First-principles data

1. SiOCH model surface of methylated a-SiO2 (2.8 Si-CH3/nm², 1.4 OH/nm²), reaction O-H* + RuCpEt(CO)2 → O-Ru(C5H5)(CO)2* + C2H6 (RuCpEt(CO)2 = dicarbonyl(cyclopentadienyl)(ethyl)ruthenium) at a full inhibitor layer of bis(dimethylamino)dimethylsilane (bound by SiMe2(NMe2)2 + H* → SiC4H12N* + C2H7N; 0.7 per nm²), in-plane cell area 1.45 nm²: ωB97M-V//r²SCAN+rVV10 (remark: not checked against measurements; one patch of a glass that a learned potential made; the separated products may be too high; the slab may have a lower form) E(separated products) − E(separated reactants) -0.03 eV
2. a-InGaZnO4 cooled at a rate of 3 × 10¹² K/s, O atom (bonded to 3 Ga at 1.89 to 1.92 Å), non-defective cell, melt-quench realization 1: HSE06 on r²SCAN geometries (remark: such values missed their lab check; a learned potential made the glass) oxygen-17 quadrupolar coupling C_Q 5.54 MHz